DFT (r2SCAN) gives Ga2Pt2Pd [R-3m] a C11 of 300 GPa, a C12 of 174 GPa, a C13 of 127 GPa, a C33 of 211 GPa, a C44 of 57.9 GPa and a C14 of -34.0 GPa. r²SCAN+U gives Sn2CrO5 [P-1] a C44 of 64.6 GPa, a C55 of 62.6 GPa, a C66 of 61.8 GPa, a C14 of 21.3 GPa, a C15 of 25.9 GPa and a C16 of -11.8 GPa.